When monoclinic Ta$_3$Zr$_2$Si$_4$ in P2$_1$/c is calculated with MACE-MPA-0 (machine-learned potential), the θ$_D$ from the mean sound velocity is 451.8 K.
We ran GGA-PBEsol on orthorhombic MoW$_3$Nb in Fmm2 and found that its θ$_D$ from the mean sound velocity is 381.0 K.